Calculated properties

crystal	space group	method	remark	energy of mixing ΔE_mix (reference states: Sr2PAt and Ca2PAt, both in space group R-3m) [meV/atom]
SrCa5P3At3	Cm	HSE06	doubtful: it includes the strain energy of another functional's geometry	3.516